Calculated properties

Ge(100)-(2×1), with one Cl on each dimer atom, recoil ejection of GeCl from the surface, kick 25° from the outward normal at a random open azimuth to the group GeCl as a whole, which has 3 Ge-Ge bonds to the surface and whose Ge lies 2.03 Å below the highest atom, 1.28 nm² cell at 0 K by r2SCAN (remark: this method missed its lab check on differences between elements' cohesive energies) -> unrelaxed removal energy of neutral GeCl (all atoms fixed) 4.82 eV
B4 zinc oxide, point defect Pb_Zn, ground-state structure at each charge state q by r2SCAN (remark: not checked against measurements) -> P_min (q = 0), lowest principal value of the elastic dipole tensor Pij (P > 0 for expansion) 12.6 eV, P2 (q = 0), elastic dipole tensor eigenvalue with P1 ≤ P2 ≤ P3 (positive for expansion) 12.6 eV, maximum eigenvalue of the elastic dipole tensor Pij for q = 0 (positive = expansive) 13.6 eV
reaction Cu(hfac)(cod)* + H* → Cu(cod)* + Hhfac* on Al/Cu-terminated θ-CuAl2(101), Hhfac: hexafluoroacetylacetone (enol), cod: 1,5-cyclooctadiene, hfac: hexafluoroacetylacetonate by harmonic transition-state theory on RPBE//rev-vdW-DF2 (remark: the saddle is only one stage's, and another may be higher; a lower path, on which other bonds change too, may exist; a much lower path may exist; DFT didn't follow the whole path) -> log10 k_fwd (s⁻¹ per site, unit coverages) at 200 °C -15.0, log10 k_fwd (s⁻¹ per site, unit coverages) at 300 °C -10.2, log10 k_fwd (s⁻¹ per site, unit coverages) at 400 °C -6.8, log10 of the site-normalized backward rate constant in s⁻¹ at unit coverages, 300 °C -10.5
diamond cubic silicon in Fd-3m, S_Si-S_Si pair, ground-state structure at each charge state q by HSE06 -> thermodynamic transition level ε(+1/0) relative to the valence band maximum at a hydrostatic volumetric strain of -1.5% 1.014 eV, thermodynamic transition level ε(+1/0) relative to the valence band maximum at a hydrostatic volumetric strain of +1.5% 1.048 eV, defect level (+1/0) above Ev with -2% biaxial strain in the (001) plane, in the energetically preferred orientation 0.856 eV, defect level E(+1/0) − Ev in the most stable orientation, uniaxially stressed along [110] to -1% strain 0.958 eV, defect level E(+1/0) − Ev in the most stable orientation, uniaxially stressed along [110] to +1% strain 1.019 eV
interstitial H in non-crystalline In-Ge oxide of metal ratio In:Ge = 5:1, averaged over samples by HISS (remark: a learned potential made the glass; the activation energy is too high, to judge by measurements on In-Ga-Zn oxides) -> minimax barrier for long-range diffusion starting at the lowest-energy site, charge state +1 1.27 eV
bare Ru(0001), ordered monolayer of the phosphonic acid C12H27O3P (R-PO(OH)2 → RPO3H* + ½ H2, R = dodecyl), 4.54 molecules per nm², 2 per cell by r²SCAN+rVV10 on rev-vdW-DF2 geometries (remark: not checked against measurements) -> SAM formation energy per molecule vs the unfunctionalized surface and gas-phase precursor (negative if exothermic) -3.38 eV, work function of the bare surface 5.16 eV
hydroxylated bixbyite Y2O3(111), with 3.1 bridging OH per nm², band of the antisymmetric Mo-O stretch of O bonded to Mo and Y (2 modes per cell) at the reacting site after the step O-H* + MoO2Cl2 → O-MoO2Cl* + HCl, 1.9 nm² cell by rev-vdW-DF2 (remark: such values missed their lab check in r2SCAN+rVV10; the product may have lower forms) -> intensity-weighted ⟨ν̃_harm⟩ 884 cm-1
interstitial Li near the interface of HfO2/SiO2 on Si(001) (model 2), 2.3 Å into the amorphous SiO2 from interface 3, the second interface of SiO2 with HfO2, bonded to 2 O at charge +1 by HSE06 (remark: one site in one model) -> net magnetic moment (spin only) in charge state +1 0.00 μB, distance from the Li atom to its nearest bonded neighbor, O, in the +1 charge state 1.897 Å, net atomic charge on the Li atom from IAO population analysis, charge state +1 0.86 e
baddeleyite (zirconia), Al_Zr-F_i pair, charge -1, spin 1/2, about C1 symmetry, nucleus: Zr with 8 O at 2.05 to 2.36 Å, 2.23 Å from the atom with the most spin by DD-PBE0 on HSE06 geometries (remark: this charge is never the stable one; the isotropic part lacks core polarization) -> axial hyperfine parameter b of ⁹¹Zr (defined by A∥ = a + 2b) 0.39 MHz
subsurface interstitial O under the Si-terminated C49-TiSi2(021) surface, axes a < c < b, the most weakly bound atom of an adsorbed layer of 4.9 O atoms/nm² (4 per cell), with the others left on the surface, most stable site 2.37 to 4.73 Å deep by RPBE on rescaled rev-vdW-DF2 geometries (remark: the same calculation in rev-vdW-DF2 missed its lab check on pure metals; the real surface would probably be partly covered by its own adatoms) -> ΔE relative to on-surface O 3.16 eV
4H-silicon carbide, B_C-F_i pair, 4H polytype, charge +4, Cs symmetry, atom: the defect's B, with 3 C and 3 Si as neighbours by r2SCAN -> maximum eigenvalue of the atom's 3×3 on-site Hessian block (all other atoms frozen) 13.8 eV/Å², on-site force constant along the intermediate principal axis (all other atoms fixed) 11.7 eV/Å², minimum principal value of the onsite force-constant tensor Φii (all other atoms clamped) 8.72 eV/Å²
In-Ga-O in the amorphous phase (In:Ga at. ratio 3:1), O atom (bonded to 3 In and 1 Ga; 2.77 Å from the defect) at an O vacancy holding one H (charge -1; as H on metal; the missing O was bonded to 3 In and 1 Ga; nearest metals In at 2.1 Å, In at 2.2 Å, Ga at 2.5 Å, In at 2.7 Å and In at 3.6 Å) by r2SCAN (remark: not checked against measurements; a learned potential made the glass; it may ionize in a larger cell; metals trap two of the electrons, and in HSE06 such forms are almost never as stable as charge +1; without the cell's charged background, about 0.2 eV higher per unit of positive charge; with the core hole its sign may differ) -> initial-state O 1s binding energy relative to the average for oxygen in the defect-free film 0.11 eV, initial-state O 1s core-level binding energy shift relative to the same atom in the defect-free structure 0.03 eV